1T-HfS2 (space group P-3m1, #164), Si on the S site (SiS) / DD-RSH-CAM (remark: this charge state isn't settled) / distance from the Si atom to its nearest neighbour, Hf (charge -1) 2.63 Å / displacement of the Si atom from the lattice site (charge -1) 0.32 Å / distance from the Si atom to its nearest neighbour, Hf (charge -2) 2.57 Å / displacement of the Si atom from the lattice site (charge -2) 0.28 Å